r²SCAN+rVV10 with HSE06 band edges predicts that a film of TiN(100) [Fm-3m] on Cs2ZrCl6(100) [Fm-3m] (remark: this method failed a lab check: a barrier's change between two metals on one substrate) has an n-type barrier height of 0.648 eV and a p-type barrier height of 4.28 eV.
r²SCAN+rVV10 with HSE06 band edges gives a film of Zr(0001) [P63/mmc] on MgAl2O4(111) [Fd-3m] (remark: this method failed a lab check: a barrier's change between two metals on one substrate) an n-type barrier height of 2.33 eV and a p-type barrier height of 4.94 eV.